First-principles data

Within HSE06, magnesium beryllium boride (MgBeB$_{14}$) in Imma is found to have a computed band gap of 1.6 eV.
Within HSE06, AgAlSiO4 in I-4 is found to have a computed band gap of 4.1 eV.
rubidium potassium silver chloride (RbKAgCl$_3$) in P2$_1$/m was studied in HSE06, where its computed band gap equals 4.1 eV.
Within r2SCAN, As2 Ir1 La2 O2 Pd1 in P$\bar{4}$m2 is found to have a computed band gap of 0.0 eV.
calcium silver sulfide (Ca$_6$Ag$_2$S) in P2$_1$/c was studied in HSE06, where its computed band gap equals 0.0 eV.
Within HSE06, calcium lanthanum nitride (CaLa$_5$N$_6$) in C2/m is found to have a computed band gap of 0.0 eV.
protactinium bromide (PaBr$_4$) in I4$_1$/amd was studied in HSE06, where its computed band gap equals 3.0 eV.
Within HSE06, Cs$_2$CaAg$_2$(SCN)$_6$·2H$_2$O in P2$_1$/c is found to have a computed band gap of 4.4 eV.
Sc$_{11}$Mg$_9$Ni$_4$ intermetallic in Cmmm was studied in r2SCAN, where its computed band gap equals 0.0 eV.
potassium beryllium chromium fluoride (KBe$_2$CrF$_8$) in R$\bar{3}$ was studied in HSE06, where its computed band gap equals 6.1 eV.
Within HSE06, Gd2 O14 S2 Te2 Zn1 in P$\bar{1}$ is found to have a computed band gap of 5.8 eV.
Within HSE06, calcium palladium germanide (Ca$_2$Pd$_4$Ge$_3$) in Cmce is found to have a computed band gap of 0.0 eV.